Computed values

ordered Hf0.6Zr0.4N (space group Immm, no. 71) by PBEsol -> density of states within about 0.4 eV of the Fermi energy 0.305 states/eV per atom
TaTiSi2 (space group P-6m2, no. 187), neutral Ta antisite on the Ti site, 36-site supercell by optB88-vdW -> density of states within about 0.4 eV of the Fermi energy 0.479 states/eV per atom
RuWAl (space group P3m1, no. 156), neutral Al vacancy, 27-site supercell by r2SCAN -> density of states within about 0.4 eV of the Fermi energy 0.548 states/eV per atom
Pt3PdGeSi3 (space group Pm), neutral Ge vacancy, 32-atom cell by PBEsol -> density of states within about 0.4 eV of the Fermi energy 0.241 states/eV per atom
NiO (space group Fm-3m), Li substituting for Ni, 12.5% Li by PBEsol (remark: not the ground state; doubtful) -> density of states within about 0.4 eV of the Fermi energy 0.782 states/eV per atom, total spin moment ms of the cell 3.812 Bohr magnetons, largest local spin magnetic moment μ_spin 1.511 Bohr magnetons
Si2CGe (space group P3m1) by LDA -> density of states within about 0.4 eV of the Fermi energy 0.171 states/eV per atom
PtSeTe (space group P3m1, no. 156), P at the Se position, doped with 25% phosphorus by LDA+SOC -> density of states within about 0.4 eV of the Fermi energy 0.305 states/eV per atom
rocksalt InSb (space group Fm-3m, no. 225) by r²SCAN+D4 (remark: doubtful) -> density of states within about 0.4 eV of the Fermi energy 0.536 states/eV per atom
AlW3C2 (space group P63/mmc, no. 194), Ga at the Al position, doped with 16.7% gallium by PBEsol -> density of states within about 0.4 eV of the Fermi energy 0.603 states/eV per atom
Pb3TaScGe (space group C2, no. 5) by r2SCAN -> density of states within about 0.4 eV of the Fermi energy 0.500 states/eV per atom
ordered Ga0.5Al0.5Sb (space group Cm, no. 8) by r2SCAN (remark: doubtful: the cells may differ in a second way, such as a distortion that only some of them made, so their differences needn't come from the stated change) -> density of states within about 0.4 eV of the Fermi energy 0.346 states/eV per atom
In2GaSb3 (space group P3m1) by r2SCAN (remark: doubtful) -> density of states within about 0.4 eV of the Fermi energy 0.030 states/eV per atom
Mn6Ga2CN (space group P4/mmm) by r2SCAN -> density of states within about 0.4 eV of the Fermi energy 0.616 states/eV per atom, spin polarization around the Fermi energy -36.90 %, largest local spin magnetic moment μ_spin 3.034 Bohr magnetons
1T-TiSe2, neutral Li at an interstitial site, 27-atom supercell at -3.6% (0001) epitaxial strain by PBE+D3(BJ) -> density of states within about 0.4 eV of the Fermi energy 0.360 states/eV per atom
TaSi4C5 (space group P3m1), In substituting for Si (site 4 of 4), 1 in 28 by PBEsol -> density of states within about 0.4 eV of the Fermi energy 0.200 states/eV per atom
CrReO6, two-dimensional crystal by PBE -> density of states within about 0.4 eV of the Fermi energy 0.218 states/eV per atom, spin polarization around the Fermi energy 12.38 %, largest local spin magnetic moment μ_spin 0.208 Bohr magnetons
SnHfSe2Te2 (space group Pm, no. 6), neutral Se vacancy (next to 1 Hf and 2 Sn), 24-site supercell by PBE+D3(BJ) -> density of states within about 0.4 eV of the Fermi energy 0.311 states/eV per atom
Zr3Se4Te2 (space group P3m1, no. 156), neutral Se vacancy (site 3 of 4), 36-site supercell by r2SCAN (remark: doubtful) -> density of states within about 0.4 eV of the Fermi energy 0.274 states/eV per atom
MoWTa2S8 (space group Cm, no. 8) by PBE -> density of states within about 0.4 eV of the Fermi energy 0.401 states/eV per atom
Co3Fe (space group P4/mmm, no. 123), Ni at the Co position (next to 12 Co), sublattice concentration 1/24 by PBEsol -> density of states within about 0.4 eV of the Fermi energy 1.177 states/eV per atom, spin polarization around the Fermi energy -41.57 %, total spin moment ms of the cell 56.83 Bohr magnetons, largest local spin magnetic moment μ_spin 2.420 Bohr magnetons
W2Mo3 (space group C2/m) by r2SCAN -> density of states within about 0.4 eV of the Fermi energy 0.528 states/eV per atom
LaB6 (space group Pm-3m, no. 221), neutral H at an interstitial site, 28-site supercell by rSCAN -> density of states within about 0.4 eV of the Fermi energy 0.120 states/eV per atom
β-Mn-type Al2Mo3C by PBE -> density of states within about 0.4 eV of the Fermi energy 0.659 states/eV per atom
Cu2Na (space group Fd-3m, no. 227), Pb at the Na position, sublattice concentration 1/8 by PBEsol -> density of states within about 0.4 eV of the Fermi energy 0.319 states/eV per atom